Crystal	Space group	Theory	Result
rubidium silver telluride (RbAg₃Te₂)	C2/m	G₀W₀@r2SCAN (with r2SCAN's spin-orbit coupling added)	calculated min. direct gap (G0W0, incl. SOC) 1.04 eV; calculated G₀W₀+SOC gap difference E_g(direct) − E_g(fundamental) 0.00 eV
ordered Hg₀.₇₅Zn₀.₂₅S	P4̄3m	evGW0 from r2SCAN	minimum direct band gap (evGW0) 1.02 eV